Calculated properties

| compound | system | method | remark | result |
|---|---|---|---|---|
| otherwise H-terminated Si(001)-2×1 | band of the antisymmetric deformation of CH3 bonded to Si (2 modes per cell) at the reacting site after the step SiH3CH3(g) → SiH2CH3* + H* (at the two atoms of one dimer (bare Ge and bare Ge)), lateral cell size 2.4 nm² | r2SCAN+rVV10 | not checked against measurements; this method's intensities are noisy on Si and Ge, and weak ones by twofold or more; the product may have lower forms | infrared intensity (per cell, field normal to the surface) 11 km/mol |
| amorphous SiO2 surface with 4.1 OH groups per nm² | band of the Si-O stretch of OH bonded to Si (mixed with the motion of the slab's own bonds; the higher in wavenumber of 2 such; one mode per cell) at the reacting site before the step O-H* + SiMe3Cl → O-SiMe2Cl* + CH4, lateral cell size 1.5 nm² | GGA-PBEsol | not checked against measurements; one small patch, and a learned potential made the glass; rough, from few k-points | infrared intensity (per cell, summed over both in-plane directions) 29 km/mol |